Computed values

[HSE06 hybrid DFT] orthorhombic LiCuZn2 (space group Immm, No. 71): K0 = 73 GPa
[DFT (PBEsol)] Zr2V3Ir (space group R-3m): K0 = 191 GPa
[DFT (PBEsol)] monoclinic Hf2ZrTaTi8 (space group C2/m, No. 12): K0 = 123 GPa
[DFT (PBEsol)] ScPt2Ga (space group P63/mmc): K0 = 167 GPa
[DFT (PBEsol)] rhombohedral ZrTi2NbN4 (space group R3m, No. 160): K0 = 297 GPa
[r2SCAN meta-GGA] MgZn2WO6 (space group R3): K0 = 157 GPa
[HSE06 hybrid DFT] monoclinic Mg2Pt (space group C2/c, No. 15): K0 = 91 GPa
[DFT (PBEsol)] orthorhombic AuHg2BSe2S2 (space group Pmn21, No. 31): K0 = 55 GPa
[DFT (PBEsol)] tetragonal Sn3PbS8 (space group P422, No. 89): K0 = 60 GPa
[DFT (PBEsol)] cubic NiSnGe (space group F-43m, No. 216): K0 = 107 GPa
[DFT (PBEsol)] tetragonal Cd4BeS5 (space group I-4m2, No. 119): K0 = 66 GPa
[PET-OMat-S (machine-learned potential)] orthorhombic NbHfAl (space group Imma, No. 74) (remark: doubtful: it relaxed to a cell whose proportions differ from the given one's by over 8%): K0 = 113 GPa